DFT results

* a shorted capacitor of wurtzite Al0.67Sc0.33N (0001) between Al-ended CoAl(001) electrodes, 8 cation planes thick, ordered alloy with zigzag chains of the rarer cation, CsCl-type CoAl strained to fit the film, abrupt single-domain model, at the interface that the polarization points away from: r2SCAN+rVV10 (remark: not checked against measurements) interfacial Sc–Al contact density (Sc in the film, Al in the electrode) 9.6 per nm², shortest Sc(film)–Al(electrode) distance 2.92 Å, average Sc–Al contact length (Sc in the film, Al in the electrode) 3.06 Å